DFT results

r²SCAN run on BaVO3Cl (Pnma), Se substituting for Cl, 1 in 8 finished: net μ_spin per cell = 1 μ_B, maximum atom-resolved spin moment = 0.707 μ_B